crystal	symmetry	case	theory	remark	surface formation energy [J/m²]
Ba3 N3 Ru1	P63/m	(0001)-oriented surface, 5.5 Å film	PBEsol	-	0.51
Al1 Si2 Zr2	C2/c	(010)-oriented surface, 10.4 Å film	HSE06	doubtful: it includes the strain energy of another functional's geometry	1.73
Ba3 Bi4 Sc2	C2/m	(110)-oriented surface, 13.8 Å film	PET-MAD-S 1.6 (machine-learned potential)	-	0.55
Ag1 Pt2	P-3m1	(10-10)-oriented surface, 11.9 Å film	HSE06	doubtful: it includes the strain energy of another functional's geometry	1.59
LuSn2	Cmcm	(001) surface, 6.4 Å film	r2SCAN	-	1.04
URhIn	P-62m	(10-10) surface, 6.2 Å film	PET-OMat-S (machine-learned potential)	-	1.25
Ge1 Sb1 Ta1	P4/nmm	(100)-oriented surface, 7.4 Å film	PBEsol	-	1.68
Al1 Hf2 Pt2 Sb1	I-42d	(110)-oriented surface, 4.4 Å film	HISS+SOC	doubtful: it includes the strain energy of another functional's geometry	1.97
Ba5 Bi2 O2	C2/m	(110)-oriented surface, 10.3 Å film	r2SCAN	-	0.41
Nb5Te4	I4/m	(110) surface, 21.8 Å film	r2SCAN+SOC	doubtful: it includes the strain energy of another functional's geometry	0.37
P1 S4 Sc5	Immm	(001)-oriented surface, 9.1 Å film	r2SCAN	-	1.21
O2 Pu2 S1	P-3m1	(11-20)-oriented surface, 7.6 Å film	r2SCAN	doubtful: the cell isn't fully relaxed	1.10
Fe1 Pt2	I4/mmm	(001)-oriented surface, 22.6 Å film	MS-B86bl	doubtful: it includes the strain energy of another functional's geometry	1.67
ordered Mg0.4Zn0.6S0.8Se0.2	Cm	(010)-oriented surface, 3.9 Å film	PBEsol	-	0.44
In3 Se4	C2/m	(110)-oriented surface, 3.8 Å film	HSE03	doubtful: it includes the strain energy of another functional's geometry	0.18
Au2 Sn3	R-3c	(10-10)-oriented surface, 8.4 Å film	AM05	doubtful: it includes the strain energy of another functional's geometry	0.44
Ag1 Cu1 O2	P21/c	(001)-oriented surface, 4.8 Å film	r2SCAN	-	1.03
C2 Nb4 Sn1 Zn1	P-6m2	(11-20)-oriented surface, 4.8 Å film	r2SCAN	-	2.17
HgZn2Te3	I-4m2	(100) surface, 8.8 Å film	PET-MAD-S 1.6 (machine-learned potential)	-	0.29
TlNiGaF6	P312	(11-20) surface, 5.2 Å film	r2SCAN+rVV10	doubtful: it includes the strain energy of another functional's geometry	0.57
CaAuAs	P63mc	(11-20) surface, 6.6 Å film	TM	doubtful: it includes the strain energy of another functional's geometry	0.88
Ag1 Ba2	P-3m1	(10-10)-oriented surface, 16.4 Å film	r2SCAN+SOC	-	0.41
Ba1 In1 Sb1	Pnma	(100)-oriented surface, 8.2 Å film	LDA	doubtful: it includes the strain energy of another functional's geometry	0.74
Ni2 Pd2 Zn3	R-3m	(10-11)-oriented surface, 7.0 Å film	PBEsol	-	1.80
C6 Nb1 Ti5	C2/m	(010)-oriented surface, 13.8 Å film	r2SCAN	-	3.77
BaScP	P4/nmm	(100) surface, 10.5 Å film	r2SCAN+SOC	doubtful: it includes the strain energy of another functional's geometry	0.81
C3 Mo4	R3m	(11-20)-oriented surface, 7.5 Å film	N12	doubtful: it includes the strain energy of another functional's geometry	2.92
In4 Pt1	P4/nbm	(101)-oriented surface, 6.4 Å film	r2SCAN	doubtful: it includes the strain energy of another functional's geometry	0.67
Ag1 Au2 Zn1	R-3m	(11-20)-oriented surface, 4.3 Å film	HSE06	doubtful: it includes the strain energy of another functional's geometry	0.94
Al2 Ga1 N3	Cc	(010)-oriented surface, 14.1 Å film	MS-B86bl	doubtful: it includes the strain energy of another functional's geometry	2.04
Co4 Rh1	I4/mmm	(110)-oriented surface, 7.2 Å film	HSE06	doubtful: it includes the strain energy of another functional's geometry	1.79
Cu1 Ga1 N1 Sr1	P4/nmm	(100)-oriented surface, 15.0 Å film	HSE06	doubtful: it includes the strain energy of another functional's geometry	0.94